optB88-vdW//rev-vdW-DF2 gives MoCp2Cl2 adsorbed on Mo(110) precovered with 6.8 Cl per nm² (supercell area of 1.75 nm²) (remark: the same calculation in rev-vdW-DF2 missed its lab check on clean surfaces; an adsorbed state may be short-lived) an energy of adsorption (negative = exothermic) of -1.64 eV.
RPBE//rev-vdW-DF2 predicts that CH$_{3}$CH$_{2}$OH/Ru(0001) precovered with p-cymene at a density of 0.6 nm⁻² (1.59 nm² cell, cymene: p-cymene) (remark: the same calculation in rev-vdW-DF2 missed its lab check on clean surfaces) has an energy of adsorption (negative = exothermic) of 0.08 eV.